La₂Ti₂HfZrPt₄ [C222, No. 21] was studied in OFR2, where its formation energy equals -0.91 eV per atom.
SrIn₂SnO₆ [R3̄, No. 148] was studied in DFT-LDA (remark: doubtful: it includes the strain energy of another functional's geometry), where its formation energy equals -2.18 eV per atom.
Within r2SCAN+D3(BJ), AuGaF₅ [P4/n, No. 85] is found to have a formation energy of -1.89 eV per atom.
Within PET-OMat-S (machine-learned potential), Co₂NiPd [P4/nmm, No. 129] is found to have a formation energy of 0.04 eV per atom.
Cu2AuSn [P4/mmm] was studied in r²SCAN, where its formation energy equals 0.04 eV per atom.
Within MS1, InGa₂BAs₄ [P4̄m2, No. 115] is found to have a formation energy of -0.09 eV per atom.
NiCo₂Ga₃ [P4/mmm, No. 123] was studied in r²SCAN, where its formation energy equals -0.25 eV per atom.
Within AM05, Ti₂FeIr₂CoAl₂ [P4̄m2, No. 115] (remark: doubtful: it includes the strain energy of another functional's geometry) is found to have a formation energy of -0.81 eV per atom.
La2ScAlO6 [P-6m2] was studied in SOGGA, where its formation energy equals -2.94 eV per atom.
Within DFT-LDA, Sr2Si3O8 [C2/m] (remark: doubtful: it includes the strain energy of another functional's geometry) is found to have a formation energy of -3.13 eV per atom.
InGeP [P3m1, No. 156] was studied in r²SCAN, where its formation energy equals -0.21 eV per atom.
Within GGA-PBEsol, MgSc₃O [Cmmm, No. 65] is found to have a formation energy of -1.29 eV per atom.